VSe5 (space group #63), freestanding sheet, 1 layer thick | r2SCAN+D3(BJ) (remark: doubtful: the k-mesh, or the interpolation on it, may be too coarse) | density of electronic states g(E) within roughly 0.2 eV on either side of the Fermi level 0.100 states/eV per atom
La2Pt3Sn (space group #194), Pt_Sn^{0} center, supercell size: 36 atoms | r2SCAN+SOC | density of electronic states g(E) within roughly 0.4 eV on either side of the Fermi level 0.665 states/eV per atom
Cd4Sn8Zn4O15N (space group Cm) | optPBE-vdW (remark: doubtful) | largest atomic spin magnetic moment 0.060 Bohr magnetons
In4BiTe3 (space group #139) | MS-PBEl | density of electronic states g(E) within roughly 0.4 eV on either side of the Fermi level 0.361 states/eV per atom
AgCu3Al12 (space group Fmmm) | r²SCAN | unit-cell parameter a 5.585 Å | unit-cell parameter b 5.590 Å | cell length c 30.78 Å
Hf3VS2Se6 (space group #8), Vac_S^{0} center (next to 1 Hf and 2 V), supercell size: 36 atoms, reference: pure elements | rVV10 | E_form 1.69 eV
Ni3Cu (110) surface (space group #123), d_slab = 7.0 Å | r²SCAN | surface energy per unit area 2.39 J/m²
Ti3TaNb2Ru6 (10-10) surface (space group #164), d_slab = 3.8 Å | SevenNet-l3i5 (machine-learned potential) | surface energy per unit area 2.16 J/m²